First-principles data

[r2SCAN] Au₄YGe₂ [Cmmm]: DOS at the Fermi level = 0.28 per eV per atom
[r2SCAN] SnInPt₄Ba₂ [P3̄m1]: DOS at the Fermi level = 0.41 per eV per atom
[r²SCAN+rVV10] PaKTe₂ [R3̄m]: DOS at the Fermi level = 0.39 per eV per atom
[r2SCAN] La6Pd2Sn [Immm]: DOS at the Fermi level = 0.93 per eV per atom
[r2SCAN] AuPt₅Y₆ [Cmmm]: DOS at the Fermi level = 0.54 per eV per atom
[r2SCAN] Au₃PtHf₂ [P4mm]: DOS at the Fermi level = 0.23 per eV per atom
[r2SCAN] Mg₂La₄Ca [R3̄m]: DOS at the Fermi level = 1.15 per eV per atom
[r²SCAN+rVV10] Y₂LaSb₂ [P4/mbm]: DOS at the Fermi level = 0.38 per eV per atom
[r2SCAN] Pd₂Co₃AgSe₈ [R3m]: DOS at the Fermi level = 0.46 per eV per atom
[r2SCAN] Ni₈SbP₂ [C2/m]: DOS at the Fermi level = 0.45 per eV per atom
[r2SCAN] CaLaPd2Ge4 [Amm2]: DOS at the Fermi level = 0.38 per eV per atom
[r²SCAN+rVV10] Y8Ga3Te4Se [R-3m]: DOS at the Fermi level = 0.43 per eV per atom
[r²SCAN+rVV10] SnPt₂Te₃ [P3̄m1]: DOS at the Fermi level = 0.40 per eV per atom
[r2SCAN] UOsB4 [Cmmm]: DOS at the Fermi level = 0.45 per eV per atom
[r2SCAN] Mo₆Mg₄Ag₃O₂₄ [P1̄]: DOS at the Fermi level = 0.23 per eV per atom
[r2SCAN] Mg₅BaSi₃ [Cmcm]: DOS at the Fermi level = 0.025 per eV per atom
[r2SCAN] Ga₃Sc₂ [Fdd2]: DOS at the Fermi level = 0.65 per eV per atom
[r2SCAN] Zn₆AuIr₅ [Immm]: DOS at the Fermi level = 0.34 per eV per atom
[r2SCAN] Ni₅LaB₂ [Immm]: DOS at the Fermi level = 0.42 per eV per atom
[r2SCAN] Ga₂Zn₂MgY [P3̄m1]: DOS at the Fermi level = 0.27 per eV per atom
[r2SCAN] Pd₃Sr₅ [I4/mcm]: DOS at the Fermi level = 0.46 per eV per atom
[r2SCAN] Ag₅PtPd₄ [P1̄]: DOS at the Fermi level = 0.50 per eV per atom
[r²SCAN+rVV10] ZnY₈Ge₃Te₄ [R3̄m]: DOS at the Fermi level = 0.35 per eV per atom
[r2SCAN] In3Sn [I4/mmm]: DOS at the Fermi level = 0.45 per eV per atom
[r2SCAN] TiMnFe2 [P4/mmm]: DOS at the Fermi level = 0.92 per eV per atom
[r2SCAN] CuPdSrSb₂ [P4/nmm]: DOS at the Fermi level = 0.38 per eV per atom
[r2SCAN] AlNi₈Y₃ [R3m]: DOS at the Fermi level = 0.74 per eV per atom
[r2SCAN] Pd2AuZn3 [P4/mmm]: DOS at the Fermi level = 0.28 per eV per atom
[r2SCAN] TiPt [Cmcm]: DOS at the Fermi level = 0.25 per eV per atom
[r2SCAN] Au₆NiMg [P4/mmm]: DOS at the Fermi level = 0.36 per eV per atom
[r2SCAN] Rh₂Se₃ [P3̄1c]: DOS at the Fermi level = 0.27 per eV per atom
[r²SCAN+rVV10] Np₂KSe₆ [Immm]: DOS at the Fermi level = 0.40 per eV per atom